Calculated properties

[r2SCAN] Fe2Pt2Ni3 in C2/m, No. 12 (remark: doubtful: it includes the strain energy of another functional's geometry): formation energy = -0.17 eV per atom
[PET-MAD-S 1.6 (machine-learned potential)] Ca2Sc3Se6 in C2/m, No. 12: formation energy = -2.09 eV per atom